First-principles data

SevenNet-0 (machine-learned potential) predicts that Ta4VC2N3 (space group P3m1) (remark: without LO-TO splitting) has a highest phonon wavenumber at q = 0 (without LO–TO splitting) of 638 1/cm.

DFT-r2SCAN gives Zr2Pt2GaSb (space group I-42d) (pressure: 4 GPa) (remark: without LO-TO splitting) a highest phonon wavenumber at q = 0 (without LO–TO splitting) of 246 1/cm.

HSE06+D3(BJ) gives HgGaCl4 (space group P-1) (remark: without LO-TO splitting) a highest phonon wavenumber at q = 0 (without LO–TO splitting) of 400 1/cm.

DFT-PBEsol predicts that WGa3 (space group Pmm2) has an E_form of 0.09 eV per atom.

DFT-PBEsol predicts that BeZn5Te6 (space group P3m1) has a wavenumber of the lowest-lying optical phonon at the Brillouin zone centre (negative if imaginary) of 26.98 1/cm.

MACE-MPA-0 (machine-learned potential) predicts that YAlSi2O7 (space group C2) has a bulk modulus of 155 GPa.

optB88-vdW gives RhInSn (space group Ima2) a theoretical energy gap of 0.00 eV.

WC predicts that Mg2AuAg (space group P4/mmm) (remark: doubtful: it includes the strain energy of another functional's geometry) has a relative energy vs. the Fm-3m polymorph of 12.52 meV per atom.

PET-OMAD-S (machine-learned potential) predicts that CsKLi2Te2 (space group P-3m1) has a G_Hill of 11.21 GPa, a Hill-averaged Young's modulus of 27.62 GPa, an elastic stiffness c11 of 34.32 GPa, an elastic stiffness c12 of 6.97 GPa, an elastic stiffness c13 of 11.97 GPa and an elastic stiffness c33 of 24.43 GPa.

PET-OMat-S (machine-learned potential) gives β-bismuth tetratitanate (ε_biax = +1% in the (001) plane) (remark: without LO-TO splitting) a highest phonon wavenumber at q = 0 (without LO–TO splitting) of 849 1/cm.

DFT-r2SCAN gives BeZnSi2As4 (space group I-4) a hole effective mass mh* harmonically averaged over directions of 0.223 m0.

PET-MAD-S 1.6 (machine-learned potential) predicts that CaTa2O6 (space group C2/m) has a Debye temperature derived from elastic moduli of 386.9 K.